Compound	System	Method	Remark	Thermodynamically stable charge state with EF at the valence band maximum of amorphous HfO2 [e]	q at EF = E_CBM of amorphous HfO2 [e]
interstitial H near the interface of amorphous HfO2 on amorphous SiO2	2.1 Å into the amorphous SiO2 from interface 1, bonded to 1 O at charge +1, bonded to 1 Hf + 1 Si at charge -1	hybrid DFT (HSE06)	one site in one model; shallow levels aren't counted; its depth differs with its charge	1	-1
interstitial hydrogen near the interface between amorphous HfO2 and the underlying amorphous Al2O3	d = 1.9 Å from interface 2 into a-Al2O3, bonding: 1 O (q = +1), 2 Hf (q = -1)	DFT (r2SCAN)	one site in one model; shallow levels aren't counted; its depth differs with its charge	1	-1